| crystal | symmetry | case | method | surface energy [J m⁻²] |
|---|---|---|---|---|
| NaBiS2 | Fdd2 | (100) surface, 10.2 Å film | MACE-MPA-0 (machine-learned potential) | 0.47 |